{"compound": "CO2 adsorbed on H-terminated Si(110), with one H on each top Si atom", "system": "0.80 intact molecules per nm²", "method": "rev-vdW-DF2//r2SCAN+rVV10", "remark": "not checked against measurements", "adsorption energy, defined as E(adsorbate/surface) − E(surface) − E(free adsorbate) [eV]": -0.13}
{"compound": "hexafluoroacetylacetone (enol) adsorbed on bare RuAl(110)", "system": "1.00 intact molecules per nm²", "method": "r2SCAN+rVV10", "remark": "this method missed its lab check", "adsorption energy, defined as E(adsorbate/surface) − E(surface) − E(free adsorbate) [eV]": -2.52}
{"compound": "B(OiPr)3 adsorbed on hydroxylated α-Al2O3(0001), with 15.3 bridging OH per nm²", "system": "0.73 intact molecules per nm²", "method": "ωB97M-V//r2SCAN+rVV10", "remark": "not checked against measurements", "adsorption energy, defined as E(adsorbate/surface) − E(surface) − E(free adsorbate) [eV]": -1.05}
{"compound": "SiH2(NHtBu)2 adsorbed on a free monolayer of MoS2", "system": "0.72 intact molecules per nm²", "method": "rev-vdW-DF2//r2SCAN+rVV10", "remark": "not checked against measurements", "adsorption energy, defined as E(adsorbate/surface) − E(surface) − E(free adsorbate) [eV]": -0.63}